Crystal	System	Theory	Density of electronic states g(E) within roughly 0.2 eV on either side of the Fermi level [states/eV per atom]
D022 VAl3(100) surface	film thickness 5.7 Å	PBE	0.750